First-principles data

Calculations on inverse perovskite Ca3PbO with PBEsol yield a heat of formation of -1.63 eV per atom.

With r2SCAN, we obtain for tetragonal SrLu11Ir12 (P4/mmm) a heat of formation of -0.92 eV per atom.